OH-terminated amorphous HfO2 (6.7 OH nm⁻²), bis(ethylcyclopentadienyl)ruthenium adsorbed on a full inhibitor layer of bis(dimethylamino)dimethylsilane (bound by SiMe2(NMe2)2 + H* → SiC4H12N* + C2H7N; 1.7 per nm²), 1.19 nm² of surface per supercell; rev-vdW-DF2//r²SCAN+rVV10 (remark: not checked against measurements; one patch of a glass that a learned potential made); molecular adsorption energy (negative if bound) -0.67 eV
amorphous oxide with a metal composition of In:Ga:Zn = 5:1:3, In atom (with a share of the trapped electrons; neighbours O at 2.15, 2.26, 2.29, 2.38 and 2.65 Å; nearest metal In at 3.04 Å; 4.92 Å from the defect) at an O vacancy holding one H (charge -1; as H on metal; the missing O was bonded to 3 In and 1 Zn; nearest metals In at 1.7 Å, Zn at 2.1 Å, In at 2.5 Å, In at 2.6 Å and In at 3.4 Å); r²SCAN ΔSCF (remark: not checked against measurements; a learned potential made the glass; it may ionize in a larger cell; metals trap two of the electrons, and in HSE06 such forms are almost never as stable as charge +1; without the cell's charged background, about 0.2 eV higher per unit of positive charge); core-level In 3d binding-energy shift (relative to its element's mean in the defect-free film) -0.23 eV
AlN [P63mc], Mg on Al's site at the threading screw (c-type) dislocation, Burgers vector [0001], line along [0001], lowest core structure found, one defect per 10.0 Å of line; HSE06 on r²SCAN geometries (remark: not checked against measurements); most stable charge state (at the core, Fermi level at mid-gap) -1 e; most stable charge state (in the bulk, Fermi level at mid-gap) -1 e; transition level above the bulk valence band (0/-1, at the core) 2.07 eV; transition level above the bulk valence band (0/-1, in the bulk) 0.65 eV
CuAu-type In0.5Ga0.5As, diffusion of the Sb_As-V_As complex, an ordered alloy, path: the lowest for long-range travel, charge +1; DFT (r2SCAN) (remark: a rival form or path lies close; not checked against measurements); migration barrier at a hydrostatic volume change of -1.5% 2.614 eV; migration barrier at a hydrostatic volume change of +1.5% 2.610 eV; migration barrier at -2% biaxial strain in the (001) plane 2.441 eV; migration barrier at -1% strain under uniaxial stress along [100] of the tetragonal cell in the most favourable orientation 2.609 eV; migration barrier at +1% strain under uniaxial stress along [100] of the tetragonal cell in the most favourable orientation 2.684 eV